{"compound": "diamond cubic Si", "space_group": "Fd3̄m, cubic", "system": "C–F defect pair (C_{Si}–Fᵢ), spin magnetic moments of 1 and 0 μB in charge states 0 and -1, respectively, metastable in charge state -1", "method": "HISS", "remark": "one charge is never the lowest (negative U); one charge would lose its carrier to a band; from an extrapolated curve; such values missed their lab check", "reorganisation energy λ for q = -1, starting at the q = 0 equilibrium geometry [eV]": 0.13, "S (q = -1, from the q = 0 geometry)": 5.1}
{"compound": "hydroxylated monoclinic ZrO2(-111), with 2.3 terminal OH, 2.3 bridging OH and 2.3 H2O per nm²", "system": "etch step *Zr + *OH + HF(g) + H2O(g) → *Zr-F + H2O(g) + H2O(g) (HF turning OH into H2O, with H2O as the proton's relay), 1.33 nm² cell", "method": "r2SCAN+rVV10", "change in zero-point energy on co-adsorption of the two molecules before they react [eV]": 0.14, "zero-point energy correction to the reaction energy from separated reactants to separated products [eV]": -0.01}
{"compound": "AlN", "space_group": "P63mc", "system": "ordered alloy with C on 1 of 8 Al sites, wurtzite structure, neutral Al7CN8 cell of symmetry Cm, in shear on (10-10) along [-12-10], other stresses relaxed", "method": "DFT (PBEsol)", "remark": "the cell distorts with no load, and only one orientation of that was followed", "true stress in shear at 19.2% strain [GPa]": 11.6, "true stress in shear at 21% strain [GPa]": 10.2}
{"compound": "(100) surface of Si₀.₅Ge₀.₅ in the 2×1 reconstruction with one Cl at each end of every dimer", "system": "etch step (*Si)SiCl3 + HCl(g) → *SiH + SiCl4(g) (HCl breaking the last Si-Si back bond; once the site has reacted with 2 HCl), before its 2.38 Å bond breaks, the reacting Si has bonded neighbors Cl at 2.04, 2.04, 2.04 Å and Si at 2.38 Å, simulation cell area 1.22 nm²", "method": "transition-state theory on HSE06-D3(BJ)//r2SCAN+rVV10 with a ωB97M-V cluster correction", "remark": "r2SCAN+rVV10 missed its lab check on barriers; a higher saddle may lie on the way; a lower path may exist; includes the strain of a crowded layer; one random arrangement of the alloy", "log₁₀ of the barrier-crossing rate (s⁻¹ per free site) from the gas phase at 25 °C and 1 Torr": -30.8, "log₁₀ of the barrier-crossing rate (s⁻¹ per free site) from the gas phase at 250 °C and 1 Torr": -16.3, "log₁₀ of the barrier-crossing rate (s⁻¹ per free site) from the gas phase at 600 °C and 1 Torr": -8.5, "decadic logarithm of the barrier-crossing rate constant in s⁻¹ from the adsorbed state at 25 °C": -24.3, "decadic logarithm of the barrier-crossing rate constant in s⁻¹ from the adsorbed state at 250 °C": -9.0}
{"compound": "tetragonal polymorph of Hf₀.₇₅Zr₀.₂₅O₂ (P42/nmc) with titanium replacing 3.12% of the host cations", "system": "fully relaxed, single Hf₂₃Zr₈TiO₆₄ SQS", "method": "DFT-LDA", "remark": "not checked against measurements", "shortest edge length of the pseudo-cubic unit cell [Å]": 5.006, "intermediate pseudocubic lattice parameter [Å]": 5.007, "pseudocubic long-axis length [Å]": 5.101}
{"compound": "zinc-blende GaAs", "space_group": "F-43m", "system": "Mg on Ga's site next to Te on As's site, charge 0, atom: As with 3 Ga at 2.42 to 2.43 Å and 1 Mg at 2.51 Å, 2.5 Å from the defect", "method": "PBEsol ΔSCF on r2SCAN geometries", "remark": "such values missed their lab check; one k-point can split like atoms by about 0.3 eV", "As 3d core-level shift relative to the perfect crystal [eV]": -0.40}
{"compound": "anatase TiO₂", "system": "Co-for-Ti substitution, charge 0, spin 1/2, about C2v symmetry, nucleus: Co with 6 O at 1.77 to 1.92 Å, part of the defect and with the most spin", "method": "PBEsol on HSE06 geometries", "remark": "transition-metal guests' couplings missed their lab check; a lower, rearranged state exists; the orbital term is left out, and may be large", "A_iso(⁵⁹Co) [MHz]": -107, "axial hyperfine interaction constant b for Co-59 (A∥ = a + 2b) [MHz]": -147}
{"compound": "wurtzite GaN", "system": "As–Mn defect pair (As_{N}–Mn_{Ga}), charge -1, spin 5/2, about C3v symmetry, nucleus: Ga with 3 N at 1.94 to 1.95 Å and 1 As at 2.25 Å, 3.84 Å from the atom with the most spin, mean of 3 alike", "method": "r2SCAN on HSE06 geometries", "⁶⁹Ga nuclear quadrupole coupling eQV_zz/h [MHz]": -4.92, "integrated spin magnetization in the atom's Voronoi volume [electrons]": 0.017}
{"compound": "step in which adsorbed CHCCH(O)CHCCH and adsorbed O react to give adsorbed CHCCHCH(O)CC and adsorbed OH on Rh(100)", "method": "r2SCAN+rVV10//rev-vdW-DF2", "remark": "the same calculation in rev-vdW-DF2 missed its lab check", "activation energy Ea (reference: reactants adsorbed separately) [eV]": 1.60}
{"compound": "reaction Mo(PhMe)2* → Mo(cyclo[C(CH2)CHCHCHCHCH])(PhMe)* + H* on Mo(110) precovered with 9.1 CO per nm²", "system": "in-plane cell area 1.75 nm²", "method": "optB88-vdW//rev-vdW-DF2", "remark": "the same calculation in rev-vdW-DF2 missed its lab check on clean surfaces' barriers; any barrier to entering the layer is left out", "apparent activation barrier, referenced to the gas-phase reactant [eV]": -1.58}
{"compound": "quartz (SiO₂)", "space_group": "P3₂21, trigonal", "system": "Sn–Zr defect pair (Sn_{Si}–Zr_{Si}), charge +1, spin 1/2, about C1 symmetry, nucleus: O with 1 Si at 1.62 Å and 1 Zr at 1.93 Å, 2.57 Å from the atom with the most spin", "method": "r2SCAN on HSE06 geometries", "remark": "in a test radical the isotropic part was over 25% off the all-electron value", "¹⁷O isotropic hyperfine coupling constant [MHz]": -16.8, "¹⁷O dipolar hyperfine coupling T (A∥ = a_iso + 2T) [MHz]": -9.59}
{"compound": "HF₂⁻-mediated In–N bond breaking in aqueous [In(OH)₃–NH₂]⁻ (cluster model for InN under alkaline conditions)", "system": "with 3 extra explicit water molecules and 1 M etchant, route where the new group first attaches to the metal", "method": "PBE0-D3(BJ)/SMD//B3LYP-D4", "remark": "this method missed its lab check; continuum solvation is poor at so high a charge; another path, with a much lower barrier, may be taken instead; the metal has fewer neighbors than in many solids, so may react far more easily than its film; the metal may hold too few waters; ωB97M-V's barriers on metals are below measured ones", "ΔG‡ at 25 °C (maximum rise in G from the reactants or any prior minimum) [kJ/mol]": 35.4, "lg(k/s⁻¹) per bond from Eyring theory at 25 °C and c(etchant) = 1 mol/L": 6.6}